Computed values

At the r2SCAN+U level, BiCdO₂Cl (P2₁/m) shows a formation energy from the elements of -1.44 eV/atom.

According to HSE06, Ca₆Sn₂Ge (P6̄2m) has a theoretical minimum direct energy gap of 0.34 eV.

At the r2SCAN level, MgScSe₂ (P3̄m1) shows an elastic shear modulus of 46 GPa and a modulus of elasticity of 114 GPa.

At the r2SCAN+rVV10 level, RbRu2O5(OH) (Imm2) shows a maximum local magnetic moment of 1.03 μB, a Js of 0.00 T, a Fermi-level spin polarization magnitude of 0.0 % and an energetic preference for ferromagnetism over the lowest-lying alternative ordering of -133 meV per magnetic atom.

At the r2SCAN linear response, Monte Carlo level, TiOBr (Pmmn) shows an antiferromagnetic ordering temperature T_N from linear-response exchange parameters of 22 K.

At the r2SCAN level, K₂PdTeO₅ (Imma) shows a magnetization M of 0.00 μB per atom.

At the r2SCAN level, CrFeAl₂ (Fm3̄m) shows a magnetization M of 0.82 μB per atom.

At the r2SCAN level, MnAsTe (P2₁/c) shows a formation energy from the elements of -0.30 eV/atom.

At the r2SCAN+U+rVV10 level, Tl4VBr6 (Im-3m) shows a maximum local magnetic moment of 2.60 μB, a Js of 0.00 T and an energetic preference for ferromagnetism over the lowest-lying alternative ordering of -1 meV per magnetic atom.

According to HSE06, Al3BN4 (Pmn21) has a theoretical band-gap energy of 5.79 eV.

According to r2SCAN+rVV10, TlAuS₂ (Cmcm) (NM calculation) has a theoretical minimum direct energy gap of 0.80 eV.

At the r2SCAN level, TiNb₂Ge₂ (P4/mbm) (NM calculation) shows an elastic shear modulus of 108 GPa and a modulus of elasticity of 270 GPa.